First-principles data

## hexagonal lanthana
r2SCAN results
static dielectric constant κ: 26.1
experiment: static permittivity 30 (approximate value)